We ran DFT-PBE on bismuth substituting for platinum in a sheet of PtTe2 (1 in every 12 substituted) and found that its substitution energy is 1.6 eV. We ran SevenNet-l3i5 (machine-learned potential) on Cd3SSeTe in Imm2 and found that its volume is 31 Å³ per atom. We ran DFT-r2SCAN on the (11-20) surface plane of GaAl4As3Sb2 in R3m (film thickness 6.2 Å) and found that its ionization potential is 5.3 eV. We ran PW91 on the (10-10) surface plane of hexagonal close-packed Al (film thickness 12.3 Å) (remark: doubtful: it includes the strain energy of another functional's geometry) and found that its surface energy is 0.8 J/m². In the lab, Al (Fm-3m) shows a mean surface energy of 0.98 J/m² (solid-vapor surface).